First-principles data

LaY3S6 [P21/m], at 300 K by r2SCAN -> phononic part of the thermal conductivity for heat flow along the crystallographic a axis 2.5 W/(m K), b-axis lattice thermal conductivity 4.5 W/(m K), phonon thermal conductivity parallel to c 3.2 W/(m K)
La4SiO8 [Pnma], at 300 K by r2SCAN -> lattice thermal conductivity 2.2 W/(m K), isotopically pure lattice thermal conductivity 2.2 W/(m K), κ<sub>lat</sub> (grain size 100 nm) 1.8 W/(m K), lattice contribution to the thermal diffusivity 1.0 mm²/s, isochoric volumetric heat capacity 2.13 MJ/(m³ K), anharmonic linewidth/frequency (heat-capacity-weighted, %) 2.3